Within rMS-RPBEl, a (001)-oriented BaRhIn2 surface (space group #63) (4.0 Å thick film) (remark: doubtful: it includes the strain energy of another functional's geometry) is found to have a surface energy γ of 0.80 J/m2.